Computed values

When an N atom (in a molecule with no bond to the surface; bonded to 2 C and Mo; accepting an H bond from N; one of 2 alike) of intact adsorbed Mo(NtBu)2(NMe2)2 on (0001) face of beta-Si3N4 bearing 6.0 NH2 and 6.0 NH species per square nanometre (at a coverage of 0.67/nm²) is calculated with PBEsol ΔSCF on r2SCAN+rVV10 geometries (remark: its lab check passed, but had no case like this), the BE(N 1s) relative to E_vac of the surface prior to adsorption (single-line experimental calibration) is 402.67 eV and the N 1s relative binding energy (substrate line set to zero) is 2.12 eV.